## cubic Co₂HfGe (Fm3̄m, #225), neutral vacancy on the cobalt sublattice
r2SCAN with the RPA's correction results
RPA-corrected E_f(V_Co): 0.07 eV